DFT results

| crystal | space group | case | method | remark | result |
|---|---|---|---|---|---|
| Mg2Ir5AlB2 | P4/mbm | r2SCAN structure | LAK + Boltzmann transport with a constant relaxation time | the same calculation in r2SCAN missed its lab check on Hall coefficients for a constant mean free path; a component's sign depends on the scattering that is assumed; so anisotropic that a polycrystal's value can lie far from the mean | ordinary R_H at 295 K (H ∥ a, low-field limit, negative if electron-like) 2.21 ×10⁻¹⁰ m³/C; normal Hall coefficient at 295 K in a weak magnetic field parallel to c (negative for n-type conduction) 0.979 ×10⁻¹⁰ m³/C; orientation-averaged normal Hall coefficient at 295 K (low field, negative for n-type conduction) 1.80 ×10⁻¹⁰ m³/C |
| W | Im-3m | randomly placed interstitial N atoms, 6.0 per 100 lattice sites | r²SCAN on PBEsol geometries | - | density of states at the Fermi level 0.47 states/(eV atom) |
| a-SiO2 with a surface OH coverage of 4.1 per nm² | - | reaction O-[C5H13O2Si]* + HfCp2Me2 → O-Hf(C5H5)2Me* + [C5H13O2Si]Me (HfCp2Me2 = bis(cyclopentadienyl)dimethylhafnium) at a full inhibitor layer of trimethoxy(propyl)silane (bound by Si(nPr)(OMe)3 + H* → SiC5H13O2* + CH4O; 2.8 per nm²), less one molecule per cell,, 1.45 nm² cell | r²SCAN+rVV10 | not checked against measurements; one patch of a glass that a learned potential made; the slab has a lower form | reaction energy from the separated reactants to the adsorbed products -0.39 eV; energy of the separated products relative to the separated reactants -0.37 eV |
| InGaZnO4 in the amorphous phase | - | O atom (of a hydroxyl; neighbours Zn at 1.98 Å (which has 4 O), In at 2.20 Å (6 O), In at 2.46 Å (6 O); H at 0.980 Å; 0.98 Å from the defect) at interstitial H (charge +1; as a hydroxyl; nearest metals Zn at 2.4 Å, In at 2.7 Å, In at 2.9 Å, Zn at 2.9 Å and In at 2.9 Å), 1 eV broadening, energy scale calibrated to ZnO's measured peak | r²SCAN with a full core hole | such values missed their lab check; a learned potential made the glass; includes a lasting rearrangement of the glass | onset energy of the oxygen K-edge NEXAFS spectrum at the 0.25 Mb level 533.61 eV; O K-edge XAS centroid (528–548 eV) 539.23 eV; energy position of peak 1 of 2 in the O K-edge X-ray absorption near-edge structure 536.3 eV; E_peak (O K-edge XAS, 2nd of 2 peaks) 538.2 eV |
| amorphous indium gallium zinc oxide with an atomic ratio of In:Ga:Zn = 4:2:3 | - | Zn atom (neighbours O at 1.93, 1.95, 1.96 and 1.99 Å; nearest metal Zn at 2.99 Å; 4.02 Å from the defect) at interstitial H (charge 0; as H on metal; nearest metals Zn at 1.8 Å, Ga at 2.6 Å, Zn at 2.8 Å, In at 2.8 Å and In at 3.1 Å) | HSE06 on r²SCAN geometries | a learned potential made the glass; the structure isn't a minimum in HSE06; this form is never the stable one in HSE06 | site-projected s spin magnetisation (PAW sphere) 0.000 electrons; n_p↑ − n_p↓ within the atomic PAW sphere 0.003 electrons; on-site d spin population (PAW sphere) 0.004 electrons |
| aqueous cleavage of the Si-N bond of Si(NH2)3-NH2 (a cluster model of silicon nitride) by water (helped by acetic acid) | - | 3 further explicit waters, etchant at 1 mol/L, an alternative to the lowest path found, associative path | PBE0-D3(BJ)/SMD//B3LYP-D4 | this method missed its lab check; ωB97M-V's Si-N barriers are far below those from measured etch rates | Gibbs free energy barrier at 25 °C (largest rise from the reactants or any preceding minimum) 38.6 kJ mol⁻¹ |
| monoclinic (P21/c) HfO2 with In on 12.5% of the cation sites and compensating vacancies on 3.12% of the O sites | - | stress-free, one quasi-random Hf28In4O62 cell | HSE06 on r²SCAN+rVV10 geometries | not checked against measurements | offset of the highest occupied level from that of the polar Pca2_1 phase, aligned at the anions -0.01 eV; conduction-band-minimum shift from the polar Pca21 phase's value, anion-aligned 0.18 eV |
| TiAl (titanium aluminide) | P4/mmm | isolated [100] nanowire with a diameter of 0.45 nm, made, indices of the four-atom cell, 4 atoms per repeat, as Al2Ti2 | r2SCAN | - | broken-bond fraction of the ideal bulk-truncated structure (bulk bonds ≤ 3.37 Å) 58 %; ratio of undercoordinated to total atoms N_uc/N_tot for the ideal bulk truncation 100 % |